Simulation summary

Task: estimate the DFT-PBEsol result for the (10-10) surface of YbPdPb (P-62m) (20.3 Å film).
Answer: work function 3.4 eV

Task: estimate the TM result for the V_Se× defect (site 3 of 6) in TiHfTaSe₆ (P3m1) (36-atom supercell).
Answer: density of states within about 0.4 eV of the Fermi level 0.486 states/eV per atom